Simulation summary

Calculations on Cl replacing Sc at the coincidence-site interface joining the (111) face of Al3Sc to the N-terminated (000-1) face of wurtzite AlN (most energetically favourable site, 1 impurity atom per 1.16 nm², cell matching 4:13, misorientation 13.9°, strain on AlN 3.2%/3.2%) with r²SCAN (remark: an idealized interface, with no sites tried inside the AlN) yield a r_min(Cl–Al) measured from the solute of 2.31 Å, a r_min(Cl–Sc) measured from the solute of 2.56 Å, a r_min(Cl–N) measured from the solute of 2.89 Å, a net atomic charge of the Cl solute (Bader) of -0.97 e and a V_Voronoi of the Cl solute of 21.1 Å³.